Formula; System; Theory; Remark; Result
bond scission of adsorbed CHCOH that gives CHCO* and H* on cobalt (0001); -; rev-vdW-DF2; -; "length of the breaking O-H bond in the transition state 1.37 Å; ν‡ (magnitude of the imaginary frequency, fixed slab) 1448 cm-1; q_ads(TS), net Bader charge -0.83 e; ZPE difference between transition state and initial state -0.21 eV"
CCHOH + O → CCHO + OH reaction with all species adsorbed on Ru(0001); -; rev-vdW-DF2; -; "length of the breaking O-H bond in the transition state 1.31 Å; H-O bond length in the transition state (forming bond) 1.15 Å; ν‡ (magnitude of the imaginary frequency, fixed slab) 565 cm-1; q_ads(TS), net Bader charge -1.14 e; ZPE difference between transition state and initial state -0.13 eV"
bond scission of adsorbed MoO(OH)I2 that gives MoO2I2* and H* on molybdenum (111); -; rev-vdW-DF2; the barrier may be far too high, as the path may not begin at the reactant's lowest pose; "length of the breaking O-H bond in the transition state 1.29 Å; ν‡ (magnitude of the imaginary frequency, fixed slab) 1464 cm-1; q_ads(TS), net Bader charge -1.80 e; ZPE difference between transition state and initial state -0.17 eV"
ALD surface step CH3OH* + Cl* → CH3O* + HCl* on Rh(111) with 6.0 nm⁻² of preadsorbed Cl; slab area 1.01 × 10⁻¹⁴ cm² per cell; rev-vdW-DF2; -; "length of the breaking O-H bond in the transition state 2.03 Å; H-Cl bond length in the transition state (forming bond) 1.31 Å; ν‡ (magnitude of the imaginary frequency, fixed slab) 37 cm-1; q_ads(TS), net Bader charge -0.41 e; ZPE difference between transition state and initial state -0.14 eV"
hfac* + H2O* → Hhfac* + OH* on Cu(111); Hhfac: hexafluoroacetylacetone (enol), hfac: hexafluoroacetylacetonate; rev-vdW-DF2; -; "length of the breaking O-H bond in the transition state 1.32 Å; O-H bond length in the transition state (forming bond) 1.15 Å; ν‡ (magnitude of the imaginary frequency, fixed slab) 716 cm-1; q_ads(TS), net Bader charge -1.17 e; ZPE difference between transition state and initial state -0.11 eV"
the reaction H2O* + O* → 2 OH* on Si-terminated C54-TiSi2(111); -; rev-vdW-DF2; -; "length of the breaking O-H bond in the transition state 1.15 Å; H-O bond length in the transition state (forming bond) 1.29 Å; ν‡ (magnitude of the imaginary frequency, fixed slab) 408 cm-1; q_ads(TS), net Bader charge -1.56 e; ZPE difference between transition state and initial state -0.08 eV"
bond scission of adsorbed H2O that gives OH* and H* on iridium (211); -; rev-vdW-DF2; -; "length of the breaking O-H bond in the transition state 1.41 Å; ν‡ (magnitude of the imaginary frequency, fixed slab) 1079 cm-1; q_ads(TS), net Bader charge -0.16 e; ZPE difference between transition state and initial state -0.18 eV"
dissociation of adsorbed COH into CO* and H* on Al-terminated RuAl(100); -; rev-vdW-DF2; -; "length of the breaking O-H bond in the transition state 1.29 Å; ν‡ (magnitude of the imaginary frequency, fixed slab) 1354 cm-1; q_ads(TS), net Bader charge -2.30 e; ZPE difference between transition state and initial state -0.16 eV"
surface reaction MoO(OH)Cl2(ads) → MoO2Cl2(ads) + H(ads) on the Mo/N-terminated (001) plane of β-Mo2N; -; rev-vdW-DF2; -; "length of the breaking O-H bond in the transition state 1.31 Å; ν‡ (magnitude of the imaginary frequency, fixed slab) 1467 cm-1; q_ads(TS), net Bader charge -1.23 e; ZPE difference between transition state and initial state -0.14 eV"
H2O(a) + I(a) → HI(a) + OH(a) reaction on the Si-terminated (10-11) slab of hexagonal MoSi2; -; rev-vdW-DF2; -; "length of the breaking O-H bond in the transition state 1.32 Å; H-I bond length in the transition state (forming bond) 1.85 Å; ν‡ (magnitude of the imaginary frequency, fixed slab) 650 cm-1; q_ads(TS), net Bader charge -0.64 e; ZPE difference between transition state and initial state -0.16 eV"
H2O(ads) → OH(ads) + H(ads) on NiSi(010) (Ni/Si termination, b < a < c); -; rev-vdW-DF2; -; "length of the breaking O-H bond in the transition state 1.23 Å; ν‡ (magnitude of the imaginary frequency, fixed slab) 1136 cm-1; q_ads(TS), net Bader charge -0.43 e; ZPE difference between transition state and initial state -0.14 eV"
H2O_ads → OH_ads + H_ads on aluminum-terminated theta-phase CuAl2(001); -; rev-vdW-DF2; -; "length of the breaking O-H bond in the transition state 1.33 Å; ν‡ (magnitude of the imaginary frequency, fixed slab) 1257 cm-1; q_ads(TS), net Bader charge -0.96 e; ZPE difference between transition state and initial state -0.17 eV"
reaction Hacac* → acac* + H* on Al/Co-terminated CoAl(110); Hacac: acetylacetone (enol), acac: acetylacetonate; rev-vdW-DF2; -; "length of the breaking O-H bond in the transition state 1.25 Å; ν‡ (magnitude of the imaginary frequency, fixed slab) 1230 cm-1; q_ads(TS), net Bader charge -1.63 e; ZPE difference between transition state and initial state -0.17 eV"
HCOOH + F → HCOO + HF reaction with all species adsorbed on W(110); -; rev-vdW-DF2; -; "length of the breaking O-H bond in the transition state 1.20 Å; H-F bond length in the transition state (forming bond) 1.19 Å; ν‡ (magnitude of the imaginary frequency, fixed slab) 502 cm-1; q_ads(TS), net Bader charge -1.70 e; ZPE difference between transition state and initial state -0.13 eV"
dissociation of adsorbed CH3OH into CH3O* and H* on Si-terminated Mo5Si3(110); -; rev-vdW-DF2; -; "length of the breaking O-H bond in the transition state 1.25 Å; ν‡ (magnitude of the imaginary frequency, fixed slab) 1373 cm-1; q_ads(TS), net Bader charge -0.33 e; ZPE difference between transition state and initial state -0.18 eV"
reaction COH* → CO* + H* on Ru/Si-terminated CsCl-type RuSi(110); -; rev-vdW-DF2; -; "length of the breaking O-H bond in the transition state 1.14 Å; ν‡ (magnitude of the imaginary frequency, fixed slab) 800 cm-1; q_ads(TS), net Bader charge -0.10 e; ZPE difference between transition state and initial state -0.16 eV"
OH(a) → H(a) + O(a) dissociation step on the Al/Sc-terminated Al3Sc(111) facet; -; rev-vdW-DF2; -; "length of the breaking O-H bond in the transition state 1.34 Å; ν‡ (magnitude of the imaginary frequency, fixed slab) 1410 cm-1; q_ads(TS), net Bader charge -1.54 e; ZPE difference between transition state and initial state -0.16 eV"
the reaction H2O* + O* → 2 OH* on N-terminated ε-TaN(10-11); -; rev-vdW-DF2; -; "length of the breaking O-H bond in the transition state 1.26 Å; H-O bond length in the transition state (forming bond) 1.24 Å; ν‡ (magnitude of the imaginary frequency, fixed slab) 1127 cm-1; q_ads(TS), net Bader charge -1.24 e; ZPE difference between transition state and initial state -0.13 eV"
the reaction OH* → H* + O* on Al/Rh-terminated RhAl(110); -; rev-vdW-DF2; -; "length of the breaking O-H bond in the transition state 1.29 Å; ν‡ (magnitude of the imaginary frequency, fixed slab) 1258 cm-1; q_ads(TS), net Bader charge -1.18 e; ZPE difference between transition state and initial state -0.17 eV"
H2O* → OH* + H* on Co/Si-terminated CoSi2(110); -; rev-vdW-DF2; -; "length of the breaking O-H bond in the transition state 1.26 Å; ν‡ (magnitude of the imaginary frequency, fixed slab) 1239 cm-1; q_ads(TS), net Bader charge -0.41 e; ZPE difference between transition state and initial state -0.17 eV"